ferroelectric Pca21-phase ZrO2 with uncompensated V_O (1.56% of O sites), -2% biaxially strained (111) film, modeled with a cell of Zr32O63
functional: PBEsol
remark: not checked against measurements
lattice constant a: 5.206 Å
lattice constant b: 5.016 Å
lattice constant c: 5.030 Å

clean (100) surface of TiN, reaction [C4H7O]* + Ru(PhEt)(Et-chd) → [C4H7O]Ru(PhEt)* + Et-chd (Ru(PhEt)(Et-chd) = (1-ethyl-1,4-cyclohexadiene)(ethylbenzene)ruthenium) at a full inhibitor layer of butanal (bound by butanal → C4H7O* + ½ H2; 5.6 per nm²), less one molecule per cell,, 1.78 nm² surface unit cell, gas-phase pressure of 10 Pa
functional: transition-state theory on optB88-vdW//r2SCAN+rVV10
remark: not checked against measurements; from a constrained structure, not a true saddle; the true top may be higher; with estimated vibrations
Arrhenius activation energy of the reaction from the adsorbed state (250 °C): 2.76 eV
log10 of the rate constant of the reaction from the adsorbed state in s⁻¹ (250 °C): -12.7
log10 of the reaction probability per collision (250 °C): -24.0

Ru(dmbd)(CO)3 adsorbed on Ru(0001), dmbd: 2,3-dimethylbutadiene
functional: optB88-vdW//rev-vdW-DF2
remark: the same calculation in rev-vdW-DF2 missed its lab check on binding energies; a ligand is bound by another atom than usual; some starts fell apart, so it may be short-lived
harmonic free energy of adsorption at 10 Pa (200 °C): -2.10 eV
harmonic free energy of adsorption at 10 Pa (300 °C): -1.77 eV
harmonic free energy of adsorption at 10 Pa (400 °C): -1.44 eV

stack of monoclinic HfO2(001) between Ti3AlC(001) electrodes, interface no. 1
functional: HSE06
remark: one small model of the interface; run without spin; this method failed its lab check on electron barriers
hole barrier from the Fermi level to the oxide's VBM: 4.83 eV

pair of neutral K and Br atoms in vacuum, collision: head-on, energy: CM frame, electronic state: lowest found
functional: scalar-relativistic ωB97M-V
remark: not checked against measurements
distance of closest approach (at 1000 eV): 0.537 Å
distance of closest approach (at 3000 eV): 0.3647 Å

gas-phase reaction CoCp(CO)(SMe2) → CoCp(SMe2) + CO
functional: CCSD(T)//PBE0-D3(BJ)
remark: a ground state's spin is unsure; a large T1 diagnostic
bond dissociation enthalpy at 298 K: 175.6 kJ/mol

GaN (wurtzite), In content 8.33% of cation sites, film orientation (0001), +1% biaxial strain, single quasi-random Ga44In4N48 supercell, mono-domain
functional: PBEsol
remark: not checked against measurements
elastic constant C11: 312 GPa
elastic constant C12: 112 GPa
elastic constant C13: 89 GPa
elastic constant C33: 343 GPa
elastic constant C44: 88 GPa

the gas-phase dissociative ionization e⁻ + SnMe2(NH2) → SnMe2⁺ + NH2 + 2 e⁻
functional: r2SCAN-D4//ωB97X-D3(BJ)
remark: not checked against measurements
thermochemical threshold energy at 0 K: 9.70 eV